DD-PBE0 run on amorphous indium zinc oxide (In:Zn = 1:5 in atomic ratio) with interstitial hydrogen, Fermi energy at EC, chemical potential set by ½H₂ (remark: a learned potential made the glass; the activation energy is too high, to judge by measurements) finished: standard deviation over samples of the lowest formation energy plus long-range migration barrier (charge +1) = 0.10 eV
DFT-HSE06 run on interstitial H in amorphous In-Zn oxide (In:Zn = 1:1), Fermi level at the conduction band minimum, against ½H2 (remark: a learned potential made the glass; the activation energy is too high, to judge by measurements) finished: standard deviation over samples of the lowest formation energy plus long-range migration barrier (charge +1) = 0.09 eV
HISS run on oxygen vacancy (V_O) in a-In₂O₃, Fermi energy at EC, chemical potential set by ½O₂ (remark: a learned potential made the glass; not checked against measurements) finished: standard deviation over samples of the lowest formation energy plus long-range migration barrier (charge +2) = 0.33 eV
HSE06 (relaxed in HSE06) run on H interstitial in 5:1:6 (In:Ga:Zn) amorphous In-Ga-Zn oxide, Fermi energy at EC, chemical potential set by ½H₂ (remark: a learned potential made the glass; the activation energy is too high, to judge by measurements) finished: standard deviation over samples of the lowest formation energy plus long-range migration barrier (charge +1) = 0.11 eV
HISS run on H interstitial defect in amorphous InGaZnO₄, Fermi energy at EC, chemical potential set by ½H₂ (remark: a learned potential made the glass; the activation energy is too high, to judge by measurements) finished: standard deviation over samples of the lowest formation energy plus long-range migration barrier (charge +1) = 0.12 eV
DFT-r2SCAN run on H interstitial in 1:2:1 (In:Ga:Zn) amorphous In-Ga-Zn oxide, Fermi energy at EC, chemical potential set by ½H₂ (remark: a learned potential made the glass; the activation energy is too high, to judge by measurements) finished: standard deviation over samples of the lowest formation energy plus long-range migration barrier (charge +1) = 0.11 eV
DFT-HSE06 run on an O vacancy in amorphous In-Ga-Zn oxide (In:Ga:Zn = 1:1:2), Fermi level at the conduction band minimum, against ½O2 (remark: a learned potential made the glass; not checked against measurements) finished: standard deviation over samples of the lowest formation energy plus long-range migration barrier (charge +2) = 0.20 eV
DFT-r2SCAN run on H interstitial defect in amorphous Ga₂O₃, Fermi energy at EC, chemical potential set by ½H₂ (remark: a learned potential made the glass; the activation energy is too high, to judge by measurements) finished: standard deviation over samples of the lowest formation energy plus long-range migration barrier (charge +1) = 0.08 eV
HSE06 (relaxed in HSE06) run on an O vacancy in amorphous Ga-Zn oxide (Ga:Zn = 1:5), Fermi level at the conduction band minimum, against ½O2 (remark: a learned potential made the glass; not checked against measurements) finished: standard deviation over samples of the lowest formation energy plus long-range migration barrier (charge +2) = 0.34 eV
HSE06 (relaxed in HSE06) run on O-vacancy defect in a-In-Ga-Zn-O of metal composition In:Ga:Zn = 1:4:1 (atomic), Fermi energy at EC, chemical potential set by ½O₂ (remark: a learned potential made the glass; not checked against measurements) finished: standard deviation over samples of the lowest formation energy plus long-range migration barrier (charge +2) = 0.31 eV
DFT-HSE06 run on an O vacancy in amorphous In-Ga oxide (In:Ga = 1:5), Fermi level at the conduction band minimum, against ½O2 (remark: a learned potential made the glass; not checked against measurements) finished: standard deviation over samples of the lowest formation energy plus long-range migration barrier (charge +2) = 0.19 eV
HSE06 (relaxed in HSE06) run on H interstitial in 2:3:1 (In:Ga:Zn) amorphous In-Ga-Zn oxide, Fermi energy at EC, chemical potential set by ½H₂ (remark: a learned potential made the glass; the activation energy is too high, to judge by measurements) finished: standard deviation over samples of the lowest formation energy plus long-range migration barrier (charge +1) = 0.13 eV
DFT-r2SCAN run on H interstitial in 4:1:1 (In:Ga:Zn) amorphous In-Ga-Zn oxide, Fermi energy at EC, chemical potential set by ½H₂ (remark: a learned potential made the glass; the activation energy is too high, to judge by measurements) finished: standard deviation over samples of the lowest formation energy plus long-range migration barrier (charge +1) = 0.07 eV
DD-PBE0 run on H interstitial in 4:2:3 (In:Ga:Zn) amorphous In-Ga-Zn oxide, Fermi energy at EC, chemical potential set by ½H₂ (remark: a learned potential made the glass; the activation energy is too high, to judge by measurements) finished: standard deviation over samples of the lowest formation energy plus long-range migration barrier (charge +1) = 0.11 eV
DFT-HSE06 run on an O vacancy in amorphous In-Ga-Zn oxide (In:Ga:Zn = 3:1:1), Fermi level at the conduction band minimum, against ½O2 (remark: a learned potential made the glass; not checked against measurements) finished: standard deviation over samples of the lowest formation energy plus long-range migration barrier (charge +2) = 0.27 eV
HISS run on V_O defect in amorphous In-Zn oxide, In/Zn = 1/2, Fermi energy at EC, chemical potential set by ½O₂ (remark: a learned potential made the glass; not checked against measurements) finished: standard deviation over samples of the lowest formation energy plus long-range migration barrier (charge +2) = 0.41 eV
HSE06 (relaxed in HSE06) run on H interstitial in 2:1:1 (In:Ga:Zn) amorphous In-Ga-Zn oxide, Fermi energy at EC, chemical potential set by ½H₂ (remark: a learned potential made the glass; the activation energy is too high, to judge by measurements) finished: standard deviation over samples of the lowest formation energy plus long-range migration barrier (charge +1) = 0.08 eV
DD-PBE0 run on an O vacancy in amorphous In-Ga oxide (In:Ga = 1:2), Fermi level at the conduction band minimum, against ½O2 (remark: a learned potential made the glass; not checked against measurements) finished: standard deviation over samples of the lowest formation energy plus long-range migration barrier (charge +2) = 0.26 eV
DFT-HSE06 run on interstitial H in amorphous In-Ga oxide (In:Ga = 3:1), Fermi level at the conduction band minimum, against ½H2 (remark: a learned potential made the glass; the activation energy is too high, to judge by measurements) finished: standard deviation over samples of the lowest formation energy plus long-range migration barrier (charge +1) = 0.09 eV
HISS run on interstitial H in amorphous In-Ga-Zn oxide (In:Ga:Zn = 3:2:1), Fermi level at the conduction band minimum, against ½H2 (remark: a learned potential made the glass; the activation energy is too high, to judge by measurements) finished: standard deviation over samples of the lowest formation energy plus long-range migration barrier (charge +1) = 0.13 eV
DD-PBE0 run on H interstitial in 1:3:2 (In:Ga:Zn) amorphous In-Ga-Zn oxide, Fermi energy at EC, chemical potential set by ½H₂ (remark: a learned potential made the glass; the activation energy is too high, to judge by measurements) finished: standard deviation over samples of the lowest formation energy plus long-range migration barrier (charge +1) = 0.08 eV